DFT results

compound  symmetry  system  theory  electron affinity (EA) [eV]
tetragonal Rb2MgCl2I2  I4/mmm  (100) surface plane, 5.1 Å film  hybrid DFT (HSE06)  1.81
monoclinic BaPdO3  C2/m  (110) surface plane, 9.7 Å film  DFT (PBEsol)  2.48